Simulation summary

compound	symmetry	system	method	remark	result
single Cs atom on freestanding 1T-PtS2 monolayer with two S vacancies at nearest sites on opposite faces	-	relaxed adsorption geometry	r2SCAN+rVV10	-	q_Bader(Cs) 0.88 e; Hirshfeld moment on Cs 0.01 μB; total magnetic moment 1 μB; distance of closest approach between Cs and Pt atoms 3.72 angstrom
interfacial As dangling bond backed by three Ga, with Cl added, in HfO2/GaAs(110)	-	GaAs side of interface 2, the lower (110) face of GaAs against HfO2, 1.1 Å in	r2SCAN meta-GGA	one site in one model; the site was built around H, so may be tight; a lower structure may be missing; the passivant doesn't stay bonded at the defect; the defect moves or rebonds away from this site; its depth differs with its charge; not checked against measurements	energy released on binding a free Cl atom, with the defect in charge state -1 both before and after 2.98 eV; binding energy relative to an isolated Cl atom (positive if bound) with the Fermi level at the valence band maximum of GaAs 2.98 eV; Cl binding energy E_b (free-atom reference, positive if bound, E_F at GaAs midgap) 3.17 eV; energy cost of removing the bound Cl as a free atom with E_F at the conduction band edge of GaAs 3.59 eV
ScF3(100) (6-fold coordinated site)	-	reaction Sc* + 3 F* + 2 NH3(g) → Sc vacancy + ScF3(NH3)2(g) at a top Sc atom (originally bonded to 6 F), 1.62 nm² surface cell	HSE06-D3(BJ)//r2SCAN+rVV10	not checked against measurements; includes a rearrangement of the surface; the vacancy's form may be peculiar to r2SCAN+rVV10	overall reaction energy per removed atom 2.57 eV
Si(100)-2×1 fully terminated by H–Si–Si–H dimers	-	reaction Si-H* + PO(OMe)3 → Si-PO(OMe)2* + MeOH (ligand exchange on a hydrogen-ended surface), 1.18 nm² supercell	HSE06-D3(BJ)//r2SCAN+rVV10	its k-points omit Γ, so the gap may be too wide	post-reaction slab LUMO (vs. vacuum, any volatile product removed) -3.07 eV
amorphous InGaZnO4	-	Ga atom (neighbours O at 1.79, 1.84 and 1.85 Å; nearest metal Zn at 2.97 Å; 2.17 Å from the defect) at an O vacancy holding one H (charge 0; as H on metal; the missing O was bonded to 2 Ga and 2 Zn; nearest metals Zn at 1.7 Å, Zn at 2.0 Å, Ga at 2.2 Å, Ga at 2.4 Å and Zn at 3.4 Å)	r2SCAN meta-GGA	not checked against measurements; a learned potential made the glass; this method's Ga and In couplings were 30 to 70% too small in two measured radicals; the isotropic part lacks core polarization; this form is never the stable one in HSE06	⁶⁹Ga isotropic hyperfine coupling constant 654 MHz; smallest-magnitude ⁶⁹Ga A-tensor principal value 597 MHz; gallium-69 principal hyperfine parameter A of intermediate magnitude 607 MHz; ⁶⁹Ga hyperfine coupling A_zz (largest-magnitude principal value) 757 MHz
CoSi2 (cobalt disilicide)	Fm-3m	cubic fluorite, shear plane (110), shear direction [001], all other σ_ij = 0	r2SCAN meta-GGA	not checked against measurements; approximate; only a few wavevectors were tested	σ_true at first loss of stability (by phonon softening) 8.67 GPa; engineering shear strain at the onset of instability 11.2 %
C	Fd-3m	interstitial C next to interstitial C, charge 0, C1 symmetry, local vibrational mode: the 3rd highest of 5 found about its light atoms, mostly of atoms other than the defect's C and C	r2SCAN meta-GGA	the defect has a further local mode, which wasn't calculated	¹²C→¹³C isotope shift of the harmonic frequency with both defect C atoms substituted -6.5 cm⁻¹; ¹²C→¹³C isotope shift of the harmonic frequency for one C atom 1.28 Å from the defect's C -32.2 cm⁻¹
beryllium impurity at the CSL Σ5 (310)[001] symmetric tilt boundary in fcc copper	-	Cu substitutional site, 2.1 Å off the boundary plane, 1 solute/0.81 nm²	r2SCAN meta-GGA	this method missed its lab check	E_seg relative to a substitutional site in bulk Cu (negative if bound) 0.00 eV
AlMeCl2 adsorbed on bare monoclinic HfO2(-111)	-	coverage 0.76 per nm², intact	r2SCAN+rVV10	-	net QTAIM charge of the adsorbate 0.10 e; shift in the local vacuum level above the surface upon adsorption 0.32 eV
interstitial H near the Si(111)/Si3N4 interface	-	z = 1.3 Å into a-Si3N4 (z = 0 at interface 2), nearest bonded atoms 1 N at q = +1 and 1 N at q = -1	r2SCAN meta-GGA	one site in one model; its rebonding leaves an atom further out short of a bond; the H stays a proton, with its electrons on the stack's own atoms; the same calculation in HSE06 missed its lab check	(+1/0) charge transition level above the Si VBM 0.60 eV
4H-SiC (P63mc) with Se on 2.78% of the Si sites (1.3×10²¹ cm⁻³)	-	periodic array of neutral dopants, site beside 4 C (quasi-cubic), at the undoped r2SCAN lattice, site symmetry 3m, no spin-orbit coupling	r2SCAN meta-GGA	not checked against measurements; another form is close in energy, and other methods may prefer it	theoretical mean energy of the in-gap impurity band above the valence band maximum 1.95 eV; theoretical minimum energy E_min of the impurity-derived gap states (vs. VBM) 1.47 eV; theoretical highest energy of the in-gap dopant band relative to the VB edge 2.36 eV; in-gap impurity band (IB) occupancy 100 %; fraction of the in-gap impurity band localized on Se 21 %; contribution from the neighbours of Se to the impurity band in the band gap 45 %
amorphous In-Ga-O with In:Ga = 1:2	-	Ga atom (bonded to 4 O; 3.64 Å from the defect) at an O vacancy with two H 3.5 and 4.1 Å away (charge 0; as two H on metals; the missing O was bonded to 1 In and 2 Ga; the metals nearest to the vacant site are Ga at 2.0 Å, In at 2.0 Å, Ga at 2.3 Å, In at 3.0 Å and In at 3.5 Å)	r2SCAN meta-GGA	such values missed their lab check; a learned potential made the glass	C_Q(⁷¹Ga) -19.5 MHz; quadrupole asymmetry parameter η 0.88
bare wurtzite ZnO(10-10) surface	-	C atom (in C4H10AlO; bonded to 3 H and Al) of the adsorbed product of the step AlMe2(OiPr) → AlMe(OiPr)* + Me*, surface coverage 0.75 nm⁻²	r2SCAN ΔSCF on r2SCAN+rVV10 geometries	not checked against measurements; the product may have lower forms	C 1s XPS chemical shift vs. gas-phase DMAI (its C bonded to 3 H and Al) -0.90 eV; initial-state part of the C 1s shift (relative to C bonded to 3 H and Al in gaseous AlMe2(OiPr)) 0.25 eV; final-state (screening) component of the C 1s core-level shift relative to C bonded to 3 H and one Al neighbour in gaseous dimethylaluminium isopropoxide -1.15 eV
a single V adatom on bare β-Mo2N(001)	-	-	rev-vdW-DF2	the same calculation in r2SCAN+rVV10 missed its lab check on metal adatoms	adatom binding energy relative to the free atom (negative = bound) -4.207 eV
amorphous In-Zn oxide (In:Zn = 1:5)	-	O atom (bonded to 4 Zn; 3.46 Å from the defect) at interstitial H (charge -1; as a hydroxyl; nearest metals Zn at 2.5 Å, Zn at 2.5 Å, Zn at 2.6 Å, Zn at 2.7 Å and In at 2.9 Å)	r2SCAN meta-GGA	not checked against measurements; a learned potential made the glass; it may ionize in a larger cell; metals trap two of the electrons, and in HSE06 such forms are almost never as stable as charge +1; includes a lasting rearrangement of the glass; without the cell's charged background, about 0.2 eV higher per unit of positive charge; with the core hole its sign may differ	initial-state O 1s core-level binding energy shift relative to the O average in the defect-free film 0.10 eV; O 1s binding energy shift without final-state effects, relative to the same atom in the absence of the defect -0.02 eV
amorphous In-Ga-Zn-O (In:Ga:Zn = 1:2:1)	-	O atom (bonded to 1 In, 1 Ga and 1 Zn at 1.80 to 2.10 Å), non-defective cell, melt-quench realization 5	r2SCAN meta-GGA	such values missed their lab check; a learned potential made the glass	¹⁷O quadrupolar coupling constant C_Q 4.62 MHz; quadrupole asymmetry parameter η 0.88